{"formula": "ilmenite-type ZnSiO3", "sg": "R-3", "case": "Cu substituting for Si, 1 in 8", "xc": "r²SCAN+D3(BJ)-ATM", "M_tot per cell [μ_B]": 1, "highest spin magnetic moment among all atomic sites [μ_B]": 0.596}
{"formula": "ZrS₂I₂", "sg": "P1̄, triclinic", "case": "neutral missing I atom (V(I)) (site 2 of 2), 30-atom cell", "xc": "r²SCAN+rVV10", "M_tot per cell [μ_B]": 1, "highest spin magnetic moment among all atomic sites [μ_B]": 0.313}